First-principles data

W2Si3C5 (I-4m2, No. 119)
functional: PET-MAD-S 1.6 (machine-learned potential)
formation energy per atom: 0.10 eV atom⁻¹

Pb2SbNbO6 (Amm2, No. 38)
functional: PBEsol
formation energy per atom: -1.71 eV atom⁻¹

ordered InSe0.5S0.5 (P3m1, No. 156), P3m1 atomic arrangement with 33% mixed pairs
functional: PET-OMat-S+D3(BJ) (machine-learned potential)
formation energy per atom: -0.54 eV atom⁻¹

W2MoGe3Si3 (Cm)
functional: PBE
remark: doubtful: it includes the strain energy of another functional's geometry
formation energy per atom: -0.16 eV atom⁻¹

SrCd2S3 (strontium cadmium sulfide) (Cmmm, No. 65)
functional: PBE+D3
formation energy per atom: -0.95 eV atom⁻¹

Sn2BiNbO6 (P4/mmm)
functional: MS2
remark: doubtful: it includes the strain energy of another functional's geometry
formation energy per atom: -1.35 eV atom⁻¹

Pb7S2Se5 (R-3m, No. 166)
functional: PBE
formation energy per atom: -0.56 eV atom⁻¹

HfTa2NbC4 (hafnium tantalum niobium carbide) (R3m, No. 160)
functional: r2SCAN
formation energy per atom: -0.85 eV atom⁻¹

BaLaFe2O5 (barium lanthanum iron oxide) (Pmma, No. 51)
functional: PBE+U
formation energy per atom: -2.60 eV atom⁻¹

ordered AlSb0.75P0.25 (P-43m, No. 215)
functional: PET-OMAD-S (machine-learned potential)
formation energy per atom: -0.19 eV atom⁻¹

SrLa (P-6m2)
functional: MS2
remark: doubtful: it includes the strain energy of another functional's geometry
formation energy per atom: 0.19 eV atom⁻¹

MgGaP2C2 (Pmm2)
functional: LDA
formation energy per atom: 0.26 eV atom⁻¹

ordered W0.25Mo0.75N (P-3m1, No. 164)
functional: LDA
formation energy per atom: -0.80 eV atom⁻¹

TiMo2Al intermetallic (Fm-3m, No. 225)
functional: MACE-MPA-0 (machine-learned potential)
formation energy per atom: -0.01 eV atom⁻¹

In3ScO6 (R3)
functional: PW91
remark: doubtful: it includes the strain energy of another functional's geometry
formation energy per atom: -2.06 eV atom⁻¹

monoclinic CoGe (C2/m)
functional: PW91
remark: doubtful: it includes the strain energy of another functional's geometry
formation energy per atom: -0.19 eV atom⁻¹

ordered InTe0.5Se0.25S0.25 (P3m1, No. 156)
functional: PBE+D3(BJ)
formation energy per atom: -0.37 eV atom⁻¹

TaWTe4 (tantalum tungsten telluride), 2D sheet
functional: PBE
formation energy per atom: -0.18 eV atom⁻¹

ordered Sn0.5Si0.5O2 (Cmmm, No. 65)
functional: AM05
remark: doubtful: it includes the strain energy of another functional's geometry
formation energy per atom: -2.03 eV atom⁻¹

Na3Cl2I (P-3m1, No. 164)
functional: MS2
remark: doubtful: it includes the strain energy of another functional's geometry
formation energy per atom: -1.76 eV atom⁻¹

ScGe2SbSe5 (P3m1, No. 156)
functional: LDA
formation energy per atom: -0.65 eV atom⁻¹

TiPd3Al2 (P-3m1)
functional: PBEsol
formation energy per atom: -0.81 eV atom⁻¹

Rb2CoAs2 (rubidium cobalt arsenide) (Cmcm, No. 63)
functional: PBE
formation energy per atom: -0.28 eV atom⁻¹

CoPt3GeSi3 (Pm, No. 6)
functional: revPBE
remark: doubtful: it includes the strain energy of another functional's geometry
formation energy per atom: -0.55 eV atom⁻¹